DFT results

ordered Cu3Ta0.2Nb0.8S4 (P-42m) was studied in r2SCAN meta-GGA, where its net magnetization equals 0.00 μB per atom.
CsLa2O12Th2Ti2Tl (P4mm) was studied in r2SCAN meta-GGA, where its net magnetization equals 0.00 μB per atom.
AgAlBeCdS4 (I-4) was studied in r2SCAN+rVV10, where its net magnetization equals 0.00 μB per atom.
Within r2SCAN+rVV10, AgSe22Te4W13 (R3) is found to have a net magnetization of 0.00 μB per atom.
BOTi2 (Cmcm) was studied in r2SCAN meta-GGA (remark: the magnetic order is undecided), where its net magnetization equals 0.00 μB per atom.
Within optB86b-vdW, Bi2GeLa (Pmma) is found to have a net magnetization of 0.00 μB per atom.
Within r2SCAN meta-GGA, Ca4AgTe5 (calcium silver telluride) (I4/m) is found to have a net magnetization of 0.00 μB per atom.
Within r2SCAN meta-GGA, P3SiW (R3m) is found to have a net magnetization of 0.00 μB per atom.
Within PBE0, BiCa16FO31Si7 (P1) is found to have a net magnetization of 0.00 μB per atom.
Ti3O4 (titanium oxide) (P1) was studied in r2SCAN+U, where its net magnetization equals 0.00 μB per atom.
ordered In0.5Al0.5O (R-3m) was studied in r2SCAN+rVV10, where its net magnetization equals 0.00 μB per atom.
Cs6AlSb3 (cesium aluminum antimonide) (P21/m) was studied in r2SCAN+rVV10, where its net magnetization equals 0.00 μB per atom.
B6LiNa2Si2 (P-3m1) was studied in r2SCAN+rVV10, where its net magnetization equals 0.00 μB per atom.
AlMo31O48 (aluminum molybdenum oxide) (R3) was studied in r2SCAN+U, where its net magnetization equals 0.04 μB per atom.
Si16C15N (Pm) was studied in r2SCANh, where its net magnetization equals 0.00 μB per atom.
Within r2SCAN meta-GGA, Ta2IrAl3 intermetallic (P4/mmm) is found to have a net magnetization of 0.00 μB per atom.
B2Mg3N4 (P42/nnm) was studied in HSE06 hybrid DFT, where its net magnetization equals 0.00 μB per atom.
Within DFT-LDA, NiAlO2 (R-3m) is found to have a net magnetization of 0.00 μB per atom.
Within r2SCAN+rVV10, TiNb4Se8 (titanium niobium selenide) (P63/mmc) is found to have a net magnetization of 0.02 μB per atom.
Within r2SCAN+rVV10, LiF2 (Pnnm) is found to have a net magnetization of 0.33 μB per atom.
Cs2Mg15H32 (cesium magnesium hydride) (C2/m) was studied in r2SCAN+rVV10, where its net magnetization equals 0.00 μB per atom.
In3Rh6S4Sb (P2/m) was studied in HSE06 hybrid DFT, where its net magnetization equals 0.00 μB per atom.
Within r2SCAN meta-GGA, AlZr2Ti2TaN6 (C2/m) is found to have a net magnetization of 0.00 μB per atom.
Within r2SCAN meta-GGA, Rh5AgSn2 (P4/mmm) is found to have a net magnetization of 0.00 μB per atom.